Ba2 Bi2 Sr1 [P-3m1]; r2SCAN+rVV10; compression modulus: 27 GPa